Simulation summary

crystal  symmetry  case  functional  result
ZnMgGe₂O₆  No. 146  -  GGA-PBE  modulus of rigidity (Hill average) 74.50 GPa; isotropic Young's modulus in the Voigt–Reuss–Hill (VRH) scheme 193.8 GPa; elastic stiffness coefficient c11 329.2 GPa; elastic stiffness coefficient c12 133.5 GPa; elastic stiffness coefficient c13 76.18 GPa; elastic stiffness coefficient c33 255.6 GPa
Ni2MnIn  Fm-3m  (110) surface, 6.4 Å film  GGA-PBE  nearest-neighbor distance averaged over all atoms 2.540 angstrom; slab thickness d between the centres of the outermost atoms 4.856 angstrom; minimum interatomic distance 2.471 angstrom